We ran r²SCAN on Ca2In3Ge2 (Cmmm) (remark: metallic, and in good metals electrons carry most of the heat) and found that its bulk over shear modulus is 2.19, its longitudinal sound speed is 3.64 km/s, its transverse sound speed is 1.94 km/s, its mean sound speed is 2.17 km/s, its Debye temperature is 220 K and its minimum lattice thermal conductivity is 0.49 W/(m K).